DFT results

Compound  Symmetry  System  Functional  Remark  E_form [eV]
Al2 As6 B1 Ga3  P3m1, trigonal  neutral Ga_As defect (site 5 of 6), 48-atom cell, μi = μi(pure element)  hybrid DFT (HSE06)  doubtful: it includes the strain energy of another functional's geometry  2.41
indium titanate  Cmcm, orthorhombic  neutral Va_Ti defect, 32-atom cell, μi = μi(pure element)  r2SCAN+D3(BJ)-ATM  -  13.13
Al2 As1 Ga4 Sb5  P1, triclinic  neutral Sb_Al defect (site 2 of 2), 36-atom cell, μi = μi(pure element)  r2SCAN+SOC  doubtful: it includes the strain energy of another functional's geometry  2.19
Hf4 In1 Te8  R-3m, rhombohedral  neutral Va_Hf defect (site 2 of 2), 26-atom cell, μi = μi(pure element)  MS1  doubtful: it includes the strain energy of another functional's geometry  3.89
demicheleite-(Cl) (bismuth sulfide chloride)  -  neutral Bi_i defect, 24-atom cell, μi = μi(pure element)  rev-vdW-DF2  -  2.25
Al1 Pd5 Sc2  Pbam, orthorhombic  neutral N_i defect, 32-atom cell, μi = μi(pure element)  OFR2  doubtful: it includes the strain energy of another functional's geometry  -0.20
S3 Te1 V1 W1  P3m1, trigonal  neutral Va_S defect (site 5 of 6), 36-atom cell, μi = μi(pure element)  SevenNet-l3i5 (machine-learned potential)  doubtful: it includes the strain energy of another functional's geometry  0.93
Cr3N  P312  neutral Cr vacancy, 24-atom cell, N-rich  MS1  doubtful: it includes the strain energy of another functional's geometry  1.19
Al4 Fe3  C2/m, monoclinic  neutral C_i defect, 42-site supercell, μ_Al at the Al-rich limit  MACE-MPA-0 (machine-learned potential)  -  1.44
Mo4 S1 Se5 Te2  P3m1, trigonal  neutral Va_Te defect (site 2 of 2), 36-atom cell, μi = μi(pure element)  r2SCAN+D3(BJ)  -  2.22
Hf2TiGeO8  Pmmm  neutral O vacancy (next to 1 Hf and 2 Ti), 36-atom cell, from the pure elements  mBEEF  doubtful: it includes the strain energy of another functional's geometry  5.66
Al3 Ga3 In1 Sb7  Imm2, orthorhombic  neutral Ga_i defect, 28-atom cell, μi = μi(pure element)  DFT (r2SCAN)  -  1.97
In3 N2 P1  R3, rhombohedral  neutral Va_P defect (site 1 of 2), 24-atom cell, μi = μi(pure element)  rev-vdW-DF2  doubtful: it includes the strain energy of another functional's geometry  1.29
Al3 Ir1 Ti1  Pm-3m, cubic  neutral Va_Ir defect, 30-atom cell, μi = μi(pure element)  PET-OMat-S (machine-learned potential)  -  3.73
In3 Mg3 Pd1 Rh2  P-62m, hexagonal  neutral Mg_In defect, 27-atom cell, μi = μi(pure element)  SCAN+rVV10  doubtful: it includes the strain energy of another functional's geometry  -0.01
As1 In3 P1 Sb1  P-4m2, tetragonal  neutral P_As defect, 24-atom cell, μi = μi(pure element)  PET-OMAD-S (machine-learned potential)  -  0.05
Al1 Ni5 Se2  -  neutral Ni_Al defect in a sheet, 32-atom cell, μi = μi(pure element)  DFT (PBEsol)  doubtful  2.76
Mg3Y4Ru2  P2/m  neutral Mg-on-Ru antisite, 36-atom cell, from the pure elements  r2SCAN+SOC  doubtful: it includes the strain energy of another functional's geometry  1.05
Al1 As1 B2 P2  Cmc2_1, orthorhombic  neutral Va_As defect, 72-atom cell, μi = μi(pure element)  DFT (LDA)  doubtful: it includes the strain energy of another functional's geometry  3.16
Al3 Cu4  R-3, rhombohedral  neutral Va_Al defect, 28-site supercell, μ_Cu at the Cu-rich limit  PET-MAD-S 1.6 (machine-learned potential)  -  0.33
CsCu4S3  P4/mmm  neutral Cs vacancy, 32-atom cell, from the pure elements  rev-vdW-DF2  doubtful: it includes the strain energy of another functional's geometry  2.56
Mo3 Nb1 Ta4  Pmmm, orthorhombic  neutral Va_Ta defect (next to 6 Mo, 2 Nb and 6 Ta), 32-atom cell, μi = μi(pure element)  PET-OMAD-S (machine-learned potential)  -  4.18
zinc titanium nitride  I-42d, tetragonal  neutral Zn_Ti defect, 40-atom cell, μi = μi(pure element)  DFT (PBEsol)  -  6.60
Al3 As7 Ga4  R3, rhombohedral  neutral Va_As defect (next to 1 Al and 3 Ga), 42-atom cell, μi = μi(pure element)  DFT (PBEsol)  doubtful  3.36
Ca3 Pt4 Si2  C2/m, monoclinic  neutral Va_Pt defect (9-fold site), 27-atom cell, μi = μi(pure element)  r2SCAN+SOC  doubtful: it includes the strain energy of another functional's geometry  1.76
SrLa3Al8  Cm  neutral La interstitial, 36-atom cell, from the pure elements  r2SCAN+SOC  doubtful: it includes the strain energy of another functional's geometry  5.33
B4 Hf1 Nb2  Immm, orthorhombic  neutral Hf_Nb defect, 35-atom cell, μi = μi(pure element)  SevenNet-l3i5 (machine-learned potential)  -  -0.05
As2 Ga5 N2 P1  Cm, monoclinic  neutral Va_As defect (site 2 of 2), 30-atom cell, μi = μi(pure element)  MACE-MPA-0+D3(BJ) (machine-learned potential)  -  1.02
Cd2 Hg2 Se3 Te1  P1, triclinic  neutral Va_Se defect (site 3 of 3), 32-atom cell, μi = μi(pure element)  DFT (PBEsol)  -  1.52
Al1 Ga3 N2 Sb2  P1, triclinic  neutral Sb_Ga defect (site 6 of 6), 32-atom cell, μi = μi(pure element)  DFT (PBEsol)  -  1.80
ZrTiSb2  P21  neutral Zr vacancy, 32-atom cell, from the pure elements  r2SCAN+SOC  doubtful: it includes the strain energy of another functional's geometry  2.60
Ag2Zn3Al2  C2/m  neutral B interstitial, 28-atom cell, from the pure elements  SOGGA  doubtful: it includes the strain energy of another functional's geometry  1.52